Calculated properties

formula, system, method, remark, result
gaseous BMe2(Me-amd), "name: (N,N'-dimethylacetamidinato)dimethylborane", G0W0@ωB97X-D3(BJ)//ωB97X-D3(BJ), not checked against measurements, "IE of occupied level 18, numbered from the top with degenerate levels merged 21.0 eV; IE of occupied level 19, numbered from the top with degenerate levels merged 21.4 eV; IE of occupied level 20, numbered from the top with degenerate levels merged 21.8 eV; IE of occupied level 21, numbered from the top with degenerate levels merged 23.6 eV; IE of occupied level 22, numbered from the top with degenerate levels merged 24.3 eV; IE of occupied level 23, numbered from the top with degenerate levels merged 26.8 eV"
gaseous CF3CH2CHF2, "name: 1,1,1,3,3-pentafluoropropane", G0W0@ωB97X-D3(BJ)//ωB97X-D3(BJ), not checked against measurements, "IE of occupied level 18, numbered from the top with degenerate levels merged 39.6 eV; IE of occupied level 19, numbered from the top with degenerate levels merged 41.4 eV"